DFT results

When the gas-phase dissociative electron attachment e⁻ + BuPO3H2 → CH3CH2CH2CH2P(O)OH + OH⁻ (parent molecule: butylphosphonic acid) is calculated with B2GP-PLYP-D3(BJ)//ωB97X-D3(BJ) (remark: not checked against measurements), the Eth (thermochemical, 0 K) is 3.30 eV.

When the gas-phase reaction MoI3 + SiH4 → MoHI2 + SiH3I is calculated with transition-state theory on ωB97M(2)//PBE0-D3(BJ) (remark: not checked against measurements; the saddle lies below the separated products; oxidative addition wasn't searched), the log10(k′/s⁻¹), with k′ the pseudo-first-order rate constant at 100 Pa co-reactant and 200 °C is -2.8, the log10(k′/s⁻¹), with k′ the pseudo-first-order rate constant at 100 Pa co-reactant and 300 °C is -1.8 and the log10(k′/s⁻¹), with k′ the pseudo-first-order rate constant at 100 Pa co-reactant and 400 °C is -1.1.

We ran PBE0-D3(BJ)//ωB97X-D3(BJ) on the electron-induced loss of a singly charged chlorine cation from gas-phase MoFCl₃ leaving neutral MoFCl₂ and 2 free electrons (remark: not checked against measurements) and found that its Eth (thermochemical, 0 K) is 16.37 eV.

We ran GGA-PBEsol on the band of the C-C stretch of CH bonded to two C and Hf (2 modes per cell) at the reacting site after the step Si-H* + HfCp(NMe2)3 → Si-Hf(C5H5)(NMe2)2* + HNMe2 on Si(100)-(2×1):H with one H bonded to each Si of every dimer (1.2 nm² cell) (remark: not checked against measurements; the product may have lower forms) and found that its per-cell infrared absorption intensity for light polarized normal to the surface is 0.4 km/mol.

We ran r²SCAN+rVV10 on wurtzite AlN with Mg on 16.7% of the cation sites and Hf on 16.7% of the cation sites ((0001) film at -2% biaxial strain, one quasi-random Al32Mg8Hf8N48 cell) (remark: this method missed its lab check) and found that its optical dielectric constant normal to the c-axis is 4.76 and its ε∞ (E ∥ c) is 5.00.

When the etch step (*O)2SiCl2 + HF(g) → (*O)SiCl2F + *OH (HF breaking the Si-O back bond; once the site has reacted with 1 HCl) on α-cristobalite SiO2(101) with 4.9 single silanols per nm² (1.63 nm² cell) is calculated with transition-state theory on HSE06-D3(BJ)//r²SCAN+rVV10 with a ωB97M-V cluster correction (remark: r2SCAN+rVV10 missed its lab check on barriers), the log10 of the forward rate per vacant site (s⁻¹) from the gas at a reactant partial pressure of 1 Torr and 25 °C is -16.7, the log10 of the forward rate per vacant site (s⁻¹) from the gas at a reactant partial pressure of 1 Torr and 250 °C is -8.6, the log10 of the forward rate per vacant site (s⁻¹) from the gas at a reactant partial pressure of 1 Torr and 600 °C is -4.2, the base-10 logarithm of the first-order rate constant in s⁻¹ for reaction of the adsorbed reactant at 25 °C is -16.1, the base-10 logarithm of the first-order rate constant in s⁻¹ for reaction of the adsorbed reactant at 250 °C is -4.0 and the base-10 logarithm of the first-order rate constant in s⁻¹ for reaction of the adsorbed reactant at 600 °C is 2.3.

We ran r²SCAN+rVV10 on a short-circuited WN(0001)/Al₀.₆₇Sc₀.₃₃N(0001)/WN(0001) capacitor with a wurtzite film and W-terminated electrodes (8 cation planes thick, ordered alloy with zigzag chains of the rarer cation, NiAs-type WN strained to fit the film, abrupt single-domain model) (remark: not checked against measurements) and found that its film-center-to-bulk ratio of out-of-plane polarization is 105 %.

We ran ωB97M-V//ωB97X-D3(BJ) (ωB97X-V for some structures) on the reactant complex of the gas-phase oxidative addition MoCp(CO)(NO) + CH3CH2I → Mo(C2H5)CpI(CO)(NO) (singlet) (remark: not checked against measurements) and found that its enthalpy relative to the separated reactants at 298 K is -118.7 kJ/mol.